Calculations on a single gas-phase pair of neutral Na and Te atoms (state: lowest found, energy reference: free atoms) with scalar-relativistic LDA (remark: not checked against measurements; the basis may hold a barely bound electron too tightly) yield an interaction energy (0.2 Å apart) of 10186.7 eV and an interaction energy (0.4 Å apart) of 2063.3 eV.

Calculations on a single gas-phase pair of neutral O and Bi atoms (state: lowest found, energy reference: free atoms) with scalar-relativistic r2SCAN (remark: not checked against measurements) yield an interaction energy (0.2 Å apart) of 10445.7 eV, an interaction energy (0.25 Å apart) of 6499.6 eV, an interaction energy (0.3 Å apart) of 4208.5 eV, an interaction energy (0.35 Å apart) of 2847.0 eV, an interaction energy (0.4 Å apart) of 2002.8 eV and an interaction energy (0.45 Å apart) of 1448.2 eV.

With scalar-relativistic MP2, we obtain for an isolated pair of neutral Ru and Sn atoms (lowest electronic state found, relative to the separate atoms) (remark: not checked against measurements; less sure, as one determinant describes the pair poorly) an interaction energy (2.2 Å apart) of -1.286 eV.

Calculations on a single gas-phase pair of neutral F and Os atoms (state: lowest found, energy reference: free atoms) with scalar-relativistic CCSD(T) (remark: not checked against measurements) yield an interaction energy (0.25 Å apart) of 6546.2 eV, an interaction energy (0.3 Å apart) of 4217.6 eV, an interaction energy (0.6 Å apart) of 539.1 eV and an interaction energy (0.7 Å apart) of 296.7 eV.

Calculations on a single gas-phase pair of neutral Ti and Au atoms (state: lowest found, energy reference: free atoms) with scalar-relativistic PBE0 (remark: not checked against measurements) yield an interaction energy (0.3 Å apart) of 9737.7 eV, an interaction energy (0.35 Å apart) of 6516.6 eV, an interaction energy (0.4 Å apart) of 4463.2 eV, an interaction energy (0.45 Å apart) of 3139.4 eV, an interaction energy (0.5 Å apart) of 2272.7 eV and an interaction energy (0.6 Å apart) of 1263.2 eV.

With scalar-relativistic PBE0, we obtain for a single gas-phase pair of neutral Sc and Se atoms (state: lowest found, energy reference: free atoms) (remark: not checked against measurements) an interaction energy (0.25 Å apart) of 7775.6 eV, an interaction energy (0.3 Å apart) of 5060.2 eV, an interaction energy (0.35 Å apart) of 3489.2 eV, an interaction energy (0.4 Å apart) of 2497.3 eV, an interaction energy (0.45 Å apart) of 1757.7 eV and an interaction energy (0.5 Å apart) of 1259.6 eV.

With scalar-relativistic MP2, we obtain for an isolated pair of neutral Cd and Lu atoms (lowest electronic state found, relative to the separate atoms) (remark: not checked against measurements) an interaction energy (1.5 Å apart) of 30.34 eV, an interaction energy (1.6 Å apart) of 20.76 eV, an interaction energy (1.8 Å apart) of 10.07 eV, an interaction energy (2 Å apart) of 4.963 eV, an interaction energy (2.2 Å apart) of 2.285 eV and an interaction energy (2.4 Å apart) of 0.894 eV.

With scalar-relativistic PBE0, we obtain for an isolated pair of neutral Ni and Y atoms (lowest electronic state found, relative to the separate atoms) (remark: not checked against measurements) an interaction energy (0.6 Å apart) of 978.7 eV, an interaction energy (0.7 Å apart) of 537.3 eV, an interaction energy (0.8 Å apart) of 298.5 eV, an interaction energy (0.9 Å apart) of 172.6 eV, an interaction energy (1 Å apart) of 102.8 eV and an interaction energy (1.1 Å apart) of 61.89 eV.

With scalar-relativistic Hartree-Fock, we obtain for an isolated pair of neutral Te and Pb atoms (lowest electronic state found, relative to the separate atoms) (remark: not checked against measurements; lacks spin-orbit coupling, which matters here) an interaction energy (2 Å apart) of 4.312 eV, an interaction energy (2.2 Å apart) of 0.326 eV and an interaction energy (2.4 Å apart) of -1.252 eV.

With scalar-relativistic Hartree-Fock, we obtain for a single gas-phase pair of neutral Te and Re atoms (state: lowest found, energy reference: free atoms) (remark: not checked against measurements) an interaction energy (0.4 Å apart) of 8446.9 eV, an interaction energy (0.45 Å apart) of 5852.5 eV, an interaction energy (0.5 Å apart) of 4191.8 eV, an interaction energy (0.6 Å apart) of 2311.3 eV, an interaction energy (0.7 Å apart) of 1330.7 eV and an interaction energy (0.8 Å apart) of 790.6 eV.

Calculations on an isolated pair of neutral Sc and As atoms (lowest electronic state found, relative to the separate atoms) with scalar-relativistic PBE0 (remark: not checked against measurements) yield an interaction energy (0.25 Å apart) of 7587.3 eV, an interaction energy (0.3 Å apart) of 4926.4 eV, an interaction energy (0.35 Å apart) of 3386.6 eV, an interaction energy (0.4 Å apart) of 2427.9 eV, an interaction energy (0.45 Å apart) of 1721.5 eV and an interaction energy (0.5 Å apart) of 1228.8 eV.

Calculations on a single gas-phase pair of neutral Ag and Ir atoms (state: lowest found, energy reference: free atoms) with scalar-relativistic LDA (remark: not checked against measurements; lacks spin-orbit coupling, which matters here) yield an interaction energy (1.1 Å apart) of 164.7 eV, an interaction energy (1.2 Å apart) of 104.5 eV, an interaction energy (1.3 Å apart) of 66.05 eV, an interaction energy (1.4 Å apart) of 41.33 eV, an interaction energy (1.5 Å apart) of 25.42 eV and an interaction energy (1.6 Å apart) of 15.17 eV.

With scalar-relativistic PBE0, we obtain for a single gas-phase pair of neutral As and Y atoms (state: lowest found, energy reference: free atoms) (remark: not checked against measurements) an interaction energy (1.3 Å apart) of 46.28 eV, an interaction energy (1.4 Å apart) of 30.65 eV, an interaction energy (1.5 Å apart) of 19.93 eV, an interaction energy (1.6 Å apart) of 12.43 eV, an interaction energy (1.8 Å apart) of 3.785 eV and an interaction energy (2 Å apart) of -0.525 eV.

Calculations on a single gas-phase pair of neutral Na and Zr atoms (state: lowest found, energy reference: free atoms) with scalar-relativistic MP2 (remark: not checked against measurements) yield an interaction energy (0.7 Å apart) of 297.5 eV, an interaction energy (0.8 Å apart) of 184.1 eV, an interaction energy (0.9 Å apart) of 121.2 eV, an interaction energy (1 Å apart) of 82.85 eV, an interaction energy (1.1 Å apart) of 57.55 eV and an interaction energy (1.2 Å apart) of 40.00 eV.

Calculations on a single gas-phase pair of neutral Ag and Ta atoms (state: lowest found, energy reference: free atoms) with scalar-relativistic PBE0 (remark: not checked against measurements) yield an interaction energy (0.9 Å apart) of 398.2 eV and an interaction energy (1 Å apart) of 242.9 eV.

With scalar-relativistic PBE0, we obtain for a single gas-phase pair of neutral Mg and Ti atoms (state: lowest found, energy reference: free atoms) (remark: not checked against measurements) an interaction energy (0.15 Å apart) of 9349.8 eV, an interaction energy (0.2 Å apart) of 5350.7 eV, an interaction energy (0.25 Å apart) of 3357.6 eV, an interaction energy (0.3 Å apart) of 2277.8 eV, an interaction energy (0.35 Å apart) of 1623.7 eV and an interaction energy (0.4 Å apart) of 1141.2 eV.

Calculations on a single gas-phase pair of neutral Na and S atoms (state: lowest found, energy reference: free atoms) with scalar-relativistic Hartree-Fock (remark: not checked against measurements) yield an interaction energy (0.4 Å apart) of 853.6 eV, an interaction energy (0.45 Å apart) of 656.3 eV, an interaction energy (0.5 Å apart) of 507.7 eV, an interaction energy (0.6 Å apart) of 286.0 eV, an interaction energy (0.7 Å apart) of 165.8 eV and an interaction energy (0.8 Å apart) of 101.0 eV.

Calculations on a single gas-phase pair of neutral Se and Ba atoms (state: lowest found, energy reference: free atoms) with scalar-relativistic PBE0 (remark: not checked against measurements) yield an interaction energy (1.3 Å apart) of 73.48 eV, an interaction energy (1.4 Å apart) of 50.03 eV, an interaction energy (1.5 Å apart) of 33.61 eV, an interaction energy (1.6 Å apart) of 22.16 eV, an interaction energy (1.8 Å apart) of 8.457 eV and an interaction energy (2 Å apart) of 1.395 eV.

With scalar-relativistic MP2, we obtain for a single gas-phase pair of neutral Ga and Nb atoms (state: lowest found, energy reference: free atoms) (remark: not checked against measurements; less sure, as one determinant describes the pair poorly) an interaction energy (1.5 Å apart) of 15.94 eV, an interaction energy (1.6 Å apart) of 9.851 eV and an interaction energy (1.8 Å apart) of 3.005 eV.

Calculations on an isolated pair of neutral Li and Al atoms (lowest electronic state found, relative to the separate atoms) with scalar-relativistic LDA (remark: not checked against measurements) yield an interaction energy (2 Å apart) of -0.155 eV and an interaction energy (2.2 Å apart) of -0.714 eV.

With scalar-relativistic MP2, we obtain for a single gas-phase pair of neutral S and In atoms (state: lowest found, energy reference: free atoms) (remark: not checked against measurements; the basis may hold a barely bound electron too tightly) an interaction energy (0.45 Å apart) of 1938.5 eV.

With scalar-relativistic PBE0, we obtain for a single gas-phase pair of neutral La and Hg atoms (state: lowest found, energy reference: free atoms) (remark: not checked against measurements) an interaction energy (1.5 Å apart) of 44.49 eV, an interaction energy (1.6 Å apart) of 30.65 eV, an interaction energy (1.8 Å apart) of 14.69 eV, an interaction energy (2 Å apart) of 6.990 eV, an interaction energy (2.2 Å apart) of 3.134 eV and an interaction energy (2.4 Å apart) of 1.188 eV.

Calculations on a single gas-phase pair of neutral Mn and Tl atoms (state: lowest found, energy reference: free atoms) with scalar-relativistic LDA (remark: not checked against measurements; lacks spin-orbit coupling, which matters here) yield an interaction energy (1 Å apart) of 177.8 eV, an interaction energy (1.1 Å apart) of 116.4 eV, an interaction energy (1.2 Å apart) of 77.17 eV, an interaction energy (1.3 Å apart) of 51.38 eV, an interaction energy (1.4 Å apart) of 33.73 eV and an interaction energy (1.5 Å apart) of 21.84 eV.

With scalar-relativistic ωB97M-V, we obtain for a single gas-phase pair of neutral Pd and In atoms (state: lowest found, energy reference: free atoms) (remark: not checked against measurements) an interaction energy (0.8 Å apart) of 621.7 eV, an interaction energy (0.9 Å apart) of 389.1 eV, an interaction energy (1 Å apart) of 251.0 eV, an interaction energy (1.1 Å apart) of 163.6 eV, an interaction energy (1.2 Å apart) of 107.6 eV and an interaction energy (1.3 Å apart) of 70.26 eV.